Q: What does PBEsol give for TaPd$_6$In [P4/mmm]?
A: The intrinsic resistivity at 300 K is 12.8 uOhm cm.

Task: estimate the r2SCAN result for BaAgGaSn2 [I4mm].
Answer: intrinsic resistivity at 300 K 23.0 uOhm cm